Simulation summary

- CsZnGaF$_{6}$ [Imma, #74]: r2SCAN0 static dielectric constant 10
- Ga$_{27}$As$_{25}$N$_{2}$ [P1, #1]: r²SCAN volume 22 Å³/atom
- Sc$_{6}$ReO$_{12}$ [R-3, #148]: r²SCAN shear modulus 72 GPa, Young's modulus 190 GPa
- MgZnO2 [Pna21], bands: hse06, direction: fastest, kelvin: 300, field: 300, length: 50: ensemble Monte Carlo (on r2SCAN's valleys corrected by HSE06) (remark: still rising where the simulation ends) maximum drift velocity of electrons 2.53 10⁷ cm/s
- BaAsF [P2$_{1}$/m, #11]: r2SCAN+rVV10 density 4.93 g/cm³, energy above competing phases 100 meV/atom, cohesive energy 4.58 eV/atom
- LaMg4Ag2 [I4/mmm], (310) surface: r²SCAN surface energy 0.7 J/m2
- Cu2ZrTe2Se [C2/m]: HSE magnetic moment 0.0 μB/atom
- (1 1 0) L12-ordered Mn$_{3}$Ir surface: r²SCAN surface energy 2.2 J/m2